| compound | method | energy change on segregation from the bulk [eV] |
|---|---|---|
| S for Ge in plane 2 (site 4, with 3 Ge and 1 Si as neighbours) at a contact of amorphous Ti0.50(Si,Ge)0.50 on Si0.5Ge0.5, wide sample 3 | PET-MAD (a learned potential, unrelaxed) | -1.00 |